r2SCAN meta-GGA run on amorphous Ga-Zn oxide (Ga:Zn = 2:1), Zn atom (bonded to 3 O and 1 H; to 4 O without the defect; 1.65 Å from the defect) at an O vacancy holding one H (charge -1; as H on metal; the missing O was bonded to 2 Ga and 1 Zn; nearest metals Zn at 1.8 Å, Ga at 1.8 Å, Ga at 2.4 Å, Ga at 3.0 Å and Ga at 3.2 Å) (remark: not checked against measurements; a learned potential made the glass; it may ionize in a larger cell; metals trap two of the electrons; without the cell's charged background, about 0.2 eV higher per unit of positive charge; with the core hole its sign may differ) finished: initial-state chemical shift of the Zn 1s binding energy from its mean in the defect-free film = 0.40 eV, initial-state zinc 1s core-electron binding energy minus that of the same atom without the defect = 0.47 eV
r2SCAN meta-GGA run on amorphous phase of InGaZnO4 (270 K/ps quench), Zn atom (bonded to 4 O; 3.36 Å from the defect) at an O vacancy (charge +2; the missing O was bonded to 1 In, 1 Ga and 1 Zn; nearest metals Zn at 1.9 Å, In at 2.2 Å, Zn at 2.5 Å, Ga at 3.1 Å and Zn at 3.4 Å) (remark: not checked against measurements; a learned potential made the glass; includes a lasting rearrangement of the glass; without the cell's charged background, about 0.2 eV higher per unit of positive charge; with the core hole its sign may differ) finished: initial-state chemical shift of the Zn 1s binding energy from its mean in the defect-free film = 0.17 eV, initial-state zinc 1s core-electron binding energy minus that of the same atom without the defect = -0.24 eV
r2SCAN meta-GGA run on amorphous Ga-Zn oxide (Ga:Zn = 1:1), Zn atom (bonded to 5 O; 3.63 Å from the defect) at an O vacancy (charge 0; the missing O was bonded to 1 Ga and 2 Zn; nearest metals Ga at 1.5 Å, Zn at 1.6 Å, Zn at 1.7 Å, Zn at 3.5 Å and Zn at 3.6 Å) (remark: not checked against measurements; a learned potential made the glass; with the core hole its sign may differ) finished: initial-state chemical shift of the Zn 1s binding energy from its mean in the defect-free film = -0.27 eV, initial-state zinc 1s core-electron binding energy minus that of the same atom without the defect = -0.04 eV
r2SCAN meta-GGA run on In-Zn-O in the amorphous phase (In:Zn at. ratio 1:3), Zn atom (with a share of the trapped electrons; neighbours O at 2.03 and 2.10 Å; H at 1.58 Å; nearest metal Zn at 2.66 Å; 1.28 Å from the defect) at an O vacancy holding one H (charge -1; as H on metal; the missing O was bonded to 1 In and 3 Zn; nearest metals Zn at 1.3 Å, In at 2.0 Å, Zn at 2.1 Å, Zn at 2.3 Å and Zn at 3.1 Å) (remark: not checked against measurements; a learned potential made the glass; it may ionize in a larger cell; metals trap two of the electrons, and in HSE06 such forms are almost never as stable as charge +1; without the cell's charged background, about 0.2 eV higher per unit of positive charge; with the core hole its sign may differ) finished: initial-state chemical shift of the Zn 1s binding energy from its mean in the defect-free film = 1.48 eV, initial-state zinc 1s core-electron binding energy minus that of the same atom without the defect = 1.12 eV